First-principles data

Al8SbAs7 (space group F-43m), F on Sb's site, an ordered alloy | DFT-HSE06 | distance from the F atom to its nearest neighbour, Al (charge +2) 1.90 Å | displacement of the F atom from the lattice site (charge +2) 0.91 Å | distance from the F atom to its nearest neighbour, Al (charge 0) 1.87 Å | displacement of the F atom from the lattice site (charge 0) 1.28 Å